Simulation summary

According to rev-vdW-DF2//r2SCAN+rVV10, the reaction Sr* + 2 F* + 2 PEt3(g) → Sr vacancy + SrF2(PEt3)2(g) at a top Sr atom (originally bonded to 7 F) on SrF2(111) (1.29 nm² slab cell) (remark: not checked against measurements) has an overall reaction energy per atom removed of 4.78 eV. According to r2SCAN+rVV10, the reaction Sn* + 4 F* + 3 C2H6(g) → Sn vacancy + SnF(C2H5)3(g) + 3 HF(g) at a top Sn atom (originally bonded to 6 F) on SnF4(001) (1.65 nm² slab cell) (remark: this method missed its lab check on which materials etch) has an overall reaction energy per atom removed of 6.80 eV. At the HSE06-D3(BJ)//r2SCAN+rVV10 level, the reaction Zn* + 2 F* + en(g) → Zn vacancy + ZnF2(en)(g) (en = ethylenediamine) at a top Zn atom (originally bonded to 5 F) on ZnF2(110) (1.65 nm² slab cell) (remark: not checked against measurements) shows an overall reaction energy per atom removed of 1.99 eV. At the ωB97M-V//r2SCAN+rVV10 level, the etch reaction MgF2(s) + PEt3(g) → MgF2(PEt3)(g) of crystalline MgF2 (space group P42/mnm) (remark: only r2SCAN+rVV10 has a lab check's verdict) shows an overall reaction energy per atom removed of 3.05 eV. According to ωB97M-V//r2SCAN+rVV10, the reaction Sc* + 3 F* + 3 iPrOH(g) → Sc vacancy + Sc(OiPr)3(g) + 3 HF(g) at a top Sc atom (originally bonded to 5 F) on ScF3(100) at its fivefold site (1.62 nm² cell) (remark: r2SCAN+rVV10 missed its lab check on which materials etch; includes a rearrangement of the surface; the vacancy's form may be peculiar to r2SCAN+rVV10) has an overall reaction energy per atom removed of 7.01 eV. According to r2SCAN+rVV10, the reaction Ga* + 3 F* + C2H6(g) → Ga vacancy + GaF2(C2H5)(g) + HF(g) at a top Ga atom (originally bonded to 5 F) on amorphous GaF3 (1.39 nm² cell) (remark: this method missed its lab check on which materials etch; one site of one small amorphous model) has an overall reaction energy per atom removed of 3.69 eV. At the rev-vdW-DF2//r2SCAN+rVV10 level, the reaction Al* + 3 F* + 2 H2O(g) → Al vacancy + AlF(OH)2(g) + 2 HF(g) at a top Al atom (originally bonded to 6 F) on α-AlF3(01-12) at its sixfold site (1.92 nm² cell) (remark: r2SCAN+rVV10 missed its lab check on which materials etch) shows an overall reaction energy per atom removed of 5.72 eV. According to RPBE//r2SCAN+rVV10, the reaction Zr* + 4 F* + THF(g) → Zr vacancy + ZrF4(THF)(g) at a top Zr atom (originally bonded to 6 F; already out on the surface, 6.4 Å from its lattice site) on fluorinated monoclinic ZrO2(-111), with 18.0 F per nm² (in a rebuilt form of the surface, 1.33 nm² cell) (remark: not checked against measurements; the surface has many rebuilt forms, and lower ones may exist; the surface is metastable, as it has a lower form) has an overall reaction energy per atom removed of 0.42 eV. At the r2SCAN+rVV10 level, the reaction La* + 3 Cl* + PEt3(g) → La vacancy + LaCl3(PEt3)(g) at a top La atom (originally bonded to 8 Cl) on LaCl3(10-10) (1.96 nm² slab cell) (remark: not checked against measurements) shows an overall reaction energy per atom removed of 3.57 eV. At the HSE06-D3(BJ)//r2SCAN+rVV10 level, the reaction Sn* + 4 F* + 3 Zn(C2H5)2(g) → Sn vacancy + SnF(C2H5)3(g) + 3 ZnF(C2H5)(g) at a top Sn atom (originally bonded to 5 O and 1 F) on fluorine-terminated rutile SnO2(110) at 9.3 F nm⁻² (1.29 nm² slab cell) (remark: r2SCAN+rVV10 missed its lab check on which materials etch; sensitive to the slab's thickness) shows an overall reaction energy per atom removed of 3.88 eV.